{"compound": "K", "space_group": "Im-3m", "system": "-1% biaxial strain in the (001) plane", "method": "AM05", "density of states N(E) averaged over approximately EF ± 0.2 eV [states/eV per atom]": 0.753, "Fermi velocity averaged over the Fermi surface [10⁵ m/s]": 8.252, "strain energy per atom [meV atom⁻¹]": 0.172, "mean biaxial stress (tension positive) [GPa]": -0.029}